Simulation summary

* ordered LaSe0.5S0.5Te2 in Pm: rev-vdW-DF2 density of states within about 0.4 eV of the Fermi level 0.195 states/eV per atom
* Zr4PtCu(100) surface in I422, 13.3 Å thick layer: optPBE-vdW work function 3.5 eV
* Sc2In3AlN6 in P31m, As_N (next to 3 In and 1 Sc), 1-in-18 replacement: DSH theoretical widest gap near the Fermi level 2.016 eV, theoretical gap between filled and empty levels 2.016 eV
* strontium dithionate in R3, 2D slab, layer number N = 1: SevenNet-0+D3(BJ) (machine-learned potential) energy of formation -1.8 eV per atom
* Ti3Se in I-4: SevenNet-l3i5 (machine-learned potential) lowest optical phonon at the zone centre (negative if imaginary) 57.05 cm⁻¹
* BeCdHg3S5 in P1: DFT-HSE06 mean distance from Hg to its 4 nearest neighbours 2.564 Å
* Fr2NbBr6(110) surface in Fm-3m, 11.4 Å thick layer: HISS work function 4.7 eV
* Hf2NiAsP(10-10) surface in P63/mmc, 9.8 Å thick layer: DFT-r2SCAN surface energy 1.9 J/m²
* YPtAg2 in I4/mmm: WC density of states within about 0.2 eV of the Fermi level 0.314 states/eV per atom, mean Fermi velocity 6.222 10⁵ m/s
* Mg3Sc4Rh in P4/mmm: r2SCAN+D3(BJ)-ATM (remark: doubtful) spin polarisation near the Fermi level 17.72 %
* alpha-molybdenum diboride in P6/mmm, Lu_Mo, x_Lu = 5.56%: DFT-PBEsol density of states within about 0.4 eV of the Fermi level 0.471 states/eV per atom
* B2 uranium monoantimonide(110) surface, 7.8 Å thick layer: DFT-r2SCAN theoretical band gap 0.0 eV [measured: bulk USb (NaCl type, Fm-3m): band gap 0 eV (metallic, no gap)]